Computed values

| compound | space group | theory | result |
|---|---|---|---|
| ZnCu₄Y | F4̄3m, no. 216 | r2SCAN | reflectivity (450 nm) 53 %; reflectivity (550 nm) 65 %; reflectivity (633 nm) 69 %; reflectivity (650 nm) 68 % |
| Ga₂Sr₅Sb | I4/mcm, no. 140 | r2SCAN | mean net atomic charge of Sr from Bader analysis 1.23 e; mean net atomic charge of Ga from Bader analysis -1.84 e; mean net atomic charge of Sb from Bader analysis -2.28 e |
| In₃La₂ | P4/mbm, no. 127 | r2SCAN | principal EFG component V_zz at the La site -8.13 ×10²¹ V/m²; La quadrupolar asymmetry parameter η_Q 0.67; abs(C_Q) for La 40.5 MHz; highest-frequency La NQR line 8.27 MHz |
| PuAc₃Na₄S₈ | R3̄m, no. 166 | r²SCAN+rVV10 | electron effective mass in the ab plane 7.5 mₑ |
| AuSb₂Te | R3̄m, no. 166 | r²SCAN+rVV10 | ratio of absorption cross-section to particle volume for a small sphere suspended in water at wavelengths of 400 to 700 nm 6.8 μm²/μm³; ratio of absorption cross-section to particle volume for a small sphere suspended in water at wavelengths of 700 to 1350 nm 1.1 μm²/μm³ |
| PuSrNaCl₆ | P3̄1c, no. 163 | HSE06 | computed band gap 3.70 eV |
| FePd5As | P4/mmm | r2SCAN | nearest-neighbour Pd–As distance 2.50 angstrom; nearest-neighbour Fe–Pd distance 2.75 angstrom; first-neighbor distance r(Pd–Pd) 2.75 angstrom |
| SrTiH5 | Pnma | r2SCAN | V/N 10.7 Å³/atom |
| Ni₂Fe | Immm, no. 71 | r2SCAN | DOS at the Fermi level 0.63 per eV per atom |
| KNaNbBr6 | P-31c | r²SCAN+rVV10 | m_h (∥ ab) 4.0 mₑ; hole eff. mass (c direction) 4.8 mₑ |
| Sn₃CuPt₁₂ | P4/mmm, no. 123 | r2SCAN | perceptual lightness L* 83; a* coordinate in CIELAB color space -1; CIELAB b* 1; CIELAB chroma 1 |
| CuLa₂Ge₆ | Amm2, no. 38 | r2SCAN | density 6.68 g cm⁻³ |